DFT results

methylated amorphous SiO2 (a model of SiOCH), with 2.8 Si-CH3 and 1.4 OH per nm², tris(dimethylamino)silane adsorbed, 1.45 nm² cell; ωB97M-V//r²SCAN+rVV10 (remark: not checked against measurements; one patch of a glass that a learned potential made; the slab may have a lower form); molecular adsorption energy (negative if bound) -0.87 eV